C5H3I2N (Fmm2), at 2 GPa by PBEsol0 → calculated band-gap energy 4.44 eV
In4NSb3 (#160), P = 6 GPa by GAM → calculated band-gap energy 0.00 eV